Calculated properties

monoclinic (P21/c) Hf0.5Zr0.5O2 with Ti on 25% of the cation sites, stress-free, one quasi-random Hf12Zr12Ti8O64 cell
functional: DFT (PBEsol)
orientationally averaged static dielectric constant, clamped cell: 23.4
minimum principal value of the static relative permittivity tensor at fixed strain: 17.9
intermediate principal static dielectric constant at constant strain: 24.1
maximum principal value of the clamped static dielectric tensor (constant strain): 28.1

gaseous GaHCl2⁺, doublet, cation of: dichlorohydridogallium
functional: ωB97X-D3(BJ)
Hirshfeld charge of the gallium atom: 0.72 e
Hirshfeld charge of the hydrogen atom: 0.02 e
charge on each chlorine atom by Hirshfeld partitioning: 0.13 e
Ga Hirshfeld spin population: 0.01
H Hirshfeld spin population: 0.00
spin population (Hirshfeld) of each chlorine atom: 0.50

Al(CH3CH(CH2)CH3)I2 adsorbed on Al-terminated θ-CuAl2(001)
functional: r2SCAN+rVV10//rev-vdW-DF2
remark: the same calculation in rev-vdW-DF2 missed its lab check on binding energies
harmonic free energy of adsorption at 10 Pa and 200 °C: -0.64 eV
harmonic free energy of adsorption at 10 Pa and 300 °C: -0.35 eV
harmonic free energy of adsorption at 10 Pa and 400 °C: -0.07 eV

gas-phase dissociative ionization e⁻ + Ni(dmamp) → Ni⁺ + dmamp + 2 e⁻, dmamp: 1-dimethylamino-2-methyl-2-propoxo
functional: B2GP-PLYP-D3(BJ)//ωB97X-D3(BJ)
remark: not checked against measurements; the double hybrid and the other functionals disagree; spin-contaminated; an electronic state is unsure
thermochemical reaction threshold ΔE(0 K): 10.44 eV

amorphous SiO2 with 4.1 OH per nm², Si atom (in SiH2; bonded to 2 H, and to 2 O of the surface) of the adsorbed product of the step O-H* + O-SiH2I* → (O)2SiH2* + HI (earlier: SiH2I2 binds at O-H and loses I as HI), coverage 0.69 per nm²
functional: PBEsol ΔSCF on r2SCAN+rVV10 geometries
remark: not checked against measurements; one small patch, and a learned potential made the glass; the surface is metastable, as it has a lower form; the product may have lower forms
Si 2p3/2 binding energy shift with respect to Si bound to 2 H and 2 I atoms in gaseous SiH2I2: 0.10 eV

amorphous In-Ga-Zn-O (In:Ga:Zn = 2:1:1), Zn atom (bonded to 4 O at 1.92 to 2.13 Å), sample 3, generated by quenching, no defect introduced
functional: DFT (r2SCAN)
remark: such values missed their lab check; a learned potential made the glass
electric quadrupole interaction constant C_Q(⁶⁷Zn): 20.5 MHz
asymmetry parameter η of the electric field gradient tensor: 0.14

gaseous SiH3(NEt2), name: (diethylamino)silane
functional: binary-encounter-Bethe (BEB) theory on Hartree-Fock orbitals with an ωB97M-V threshold
remark: not checked against measurements
total electron-impact ionization cross section at 10 eV: 0.296 Å²
total electron-impact ionization cross section at 12 eV: 0.639 Å²
total electron-impact ionization cross section at 15 eV: 1.97 Å²
total electron-impact ionization cross section at 20 eV: 5.68 Å²
total electron-impact ionization cross section at 30 eV: 11.4 Å²
total electron-impact ionization cross section at 50 eV: 16.0 Å²

Cu(111) with 4.6 Br/nm² on the terrace, etch step *CuBr + *Br → CuBr2(g) (the Cu is an adatom, and takes Br from the terrace), surface area of 0.88 nm² per cell
functional: r2SCAN+rVV10
remark: not checked against measurements; the open-shell product is less sure
ΔE_rxn (to separated products): 3.05 eV
desorption energy (E_des) of the gas-phase product: 3.41 eV
product desorption energy from the most stable adsorption geometry found: 3.58 eV

Si0.5Ge0.5(100), with OH on each dimer's Si and H on its Ge, on alternate sides of the row, O atom (bonded to 2 Si of the surface; one of 3 alike) of reacted O3 (split into 3 × O (on Si)), coverage 0.82 per nm²
functional: HSE06 ΔSCF on r2SCAN+rVV10 geometries
remark: not checked against measurements; one random arrangement of the alloy; other products may be lower
O 1s core-level shift with respect to O bound to another O in gaseous O3: -6.34 eV

the aqueous cleavage of the Si-C bond of Si(OH)3-CH2OH (a cluster model of a low-k film, as made or after a plasma) by HF, 3 further explicit waters, etchant at 1 mol/L, an alternative to the lowest path found, associative path
functional: LC-ωPBE-D3(BJ)/SMD//B3LYP-D4
remark: this method missed its lab check
Gibbs free energy barrier at 25 °C (largest rise from the reactants or any preceding minimum): 169.3 kJ mol⁻¹

CH2CHC* decomposition to CH2* + CHC* on an Si-terminated PtSi(011) slab with axes labelled so that b < a < c
functional: rev-vdW-DF2
C···C distance in the TS, breaking bond: 2.35 angstrom
ν‡ (magnitude of the imaginary frequency, fixed slab): 364 1/cm
net Bader charge on the adsorbate in the activated complex: -1.53 e
change in forward activation energy on including zero-point energy: -0.13 eV

Ir (space group Fm-3m, No. 225), Ir divacancy
functional: r2SCAN + transition-state theory with r2SCAN vibrations
remark: this method missed its lab check on diffusion in compounds, but not in pure metals
lg D of the migrating defect, D in cm² s⁻¹, 300 °C: -16.6

bimolecular gas-phase addition step BH3 + VOCl3 → VH(BH2O)Cl3
functional: transition-state theory with Eckart tunneling on ωB97M-V//ωB97X-D3(BJ)
remark: not checked against measurements; one step's saddle wasn't found in DFT; overstated, as the saddle lies below the reactants; may be far slower at low pressure
log₁₀ reaction probability per collision (100 °C, high-pressure limit): -3.8
log₁₀ reaction probability per collision (200 °C, high-pressure limit): -3.9
log₁₀ reaction probability per collision (300 °C, high-pressure limit): -4.0
log₁₀ reaction probability per collision (400 °C, high-pressure limit): -4.0

Mo3Al (space group Pm-3n, No. 223), (2 1 0) surface plane, outer planes as cut: Al/Mo/AlMo4/Mo at depths of 0.0/0.6/1.1/1.7 Å
functional: optB88-vdW//rev-vdW-DF2
remark: not checked against measurements
surface energy σ (at mid-range chemical potentials): 2.76 J/m2

the reaction CHCHCH* → C2H2* + CH* on Si-terminated IrSi(011) (axes b < a < c)
functional: RPBE//rev-vdW-DF2
remark: not checked against measurements
reaction energy with each species adsorbed separately: 1.38 eV

adsorbed tungsten cluster of 5 atoms on single-layer MoSe2, most stable structure that is 3D or stands on the surface
functional: r2SCAN+rVV10
shortest W-W distance in the cluster: 2.33 angstrom
d_min to surface Se: 2.55 angstrom
overall charge state of the cluster from Bader charge analysis: 1.17 e
net Hirshfeld spin moment of the cluster: 1.1 μB
adhesion energy of the cluster to the support, without cluster relaxation energy (positive = attractive): 4.16 eV

isolated Rh adatom at an W-alloyed A-type step edge on Rh(111) (W in alternate edge sites)
functional: r2SCAN+rVV10
remark: the slab's magnetism may be an artefact; the added element's arrangement is assumed
adatom energy at the step bottom relative to the terrace: -1.603 eV

reaction HCOF(g) + e⁻ → CHF(g) + O⁻(g)
functional: PBE0-D3(BJ)//ωB97X-D3(BJ)
remark: not checked against measurements
thermochemical reaction threshold ΔE(0 K): 6.74 eV

bare amorphous HfO2, reaction Hf(hfac)2* + Hhfac(g) → Hf(hfac)3* + H* (on O) at a top Hf atom (originally bonded to 5 O), 1.19 nm² cell
functional: ωB97M-V//r2SCAN+rVV10
remark: not checked against measurements; a state may be metastable; crowded by its periodic images; one patch of a glass that a learned potential made
ligand-uptake reaction energy: -1.56 eV

gaseous Mo(CO)3(CNMe), name: tricarbonyl(methyl isocyanide)molybdenum
functional: binary-encounter-Bethe (BEB) theory on Hartree-Fock orbitals with an ωB97M-V threshold
remark: not checked against measurements; Hartree-Fock's electronic state may differ from DFT's
rate coefficient for ionization by electron impact (Maxwell–Boltzmann distribution, k_BT_e = 2 eV): 1.4e-15 m³/s
rate coefficient for ionization by electron impact (Maxwell–Boltzmann distribution, k_BT_e = 3 eV): 6.9e-15 m³/s
rate coefficient for ionization by electron impact (Maxwell–Boltzmann distribution, k_BT_e = 5 eV): 3.2e-14 m³/s
rate coefficient for ionization by electron impact (Maxwell–Boltzmann distribution, k_BT_e = 10 eV): 1.4e-13 m³/s

polar orthorhombic (Pca2_1) ZrO2, La on 6.25% of cation sites, Si on 3.12% of cation sites, compensating O vacancies on 1.56% of O sites, cell relaxed to zero stress, single Zr29La2SiO63 SQS, all units switched together through Pbcm, oxygen penetrating the cation planes
functional: DFT (r2SCAN)
remark: not checked against measurements
energy barrier to polarisation reversal, ΔEb: 131.4 meV per formula unit
energy of the switched state relative to the initial state, with the dopant sites unchanged: 22.5 meV per formula unit
½ΔP on switching, c-axis component: 75.1 μC/cm2

W (space group Im-3m, No. 229), Ca on W's site at the coherent twin boundary on (112)
functional: DFT (r2SCAN)
Bader charge of Ca at the site nearest the fault plane: 1.10 e
dNN(Ca), site closest to fault plane: 2.828 angstrom
Q_Bader(Ca), far from the fault: 1.07 e
shortest bond length of Ca in the bulk-like region away from the fault: 2.809 angstrom
defect relaxation volume away from the fault, in the bulk-like region: 5.2 Å^3

amorphous In-Ga-Zn-O (In:Ga:Zn = 1:3:6), O atom (bonded to 2 Ga and 1 Zn; 3.51 Å from the defect) at interstitial H (charge +1; as a hydroxyl; nearest metals Zn at 2.4 Å, Zn at 2.5 Å, Zn at 2.5 Å, Zn at 2.6 Å and Ga at 2.8 Å)
functional: HSE06 on r2SCAN geometries
remark: such values missed their lab check; a learned potential made the glass
nuclear quadrupole coupling constant C_Q of ¹⁷O: 5.06 MHz

Si–N acid hydrolysis with H3O⁺(aq) at Si(NH2)2-NH in cyclo-Si(NH2)2NH(SiH2NH) (Si3N4 cluster model), 3 added explicit waters, c(etchant) = 1 mol/L, along the associative path
functional: r2SCAN-D4/SMD//B3LYP-D4
remark: this method missed its lab check; the change with temperature is unreliable; probably overstates the barrier, as another protonated group would leave first; ωB97M-V's Si-N barriers are far below those from measured etch rates
log10 of the per-bond transition state theory rate in s⁻¹ at 80 °C in 1 M etchant: 10.5
log10 of the per-bond transition state theory rate in s⁻¹ at 160 °C in 1 M etchant: 9.5